Calculated properties

According to r2SCAN meta-GGA, the (100) face of TbSe<sub>2</sub> (terbium diselenide) (space group P2<sub>1</sub>/c, #14) has an E<sub>ad</sub> (intact CH<sub>4</sub>, r2SCAN) of -0.09 eV.
At the r2SCAN meta-GGA level, the (010) face of Ag<sub>2</sub>HgGeTe<sub>3</sub>S (space group Cm, #8) shows an E<sub>ad</sub> (intact CH<sub>4</sub>, r2SCAN) of -0.12 eV.